Simulation summary

At the r2SCAN shifted to the HSE06 gap level, Li₁₃P₄N₁₀Br₃ (space group No. 225) shows a direct optical absorption onset E_onset at 10 μm⁻¹ of 6.75 eV, a direct optical absorption coefficient α at λ = 589 nm of 0.00 per μm and a η_max of an ideal 0.5 μm thick solar cell (direct transitions only) of 0.0 %. At the r2SCAN shifted to the HSE06 gap level, K₂TlRhF₆ (space group No. 225) shows a direct optical absorption onset E_onset at 10 μm⁻¹ of 4.97 eV, a direct optical absorption coefficient α at λ = 589 nm of 0.00 per μm and a η_max of an ideal 0.5 μm thick solar cell (direct transitions only) of 0.0 %.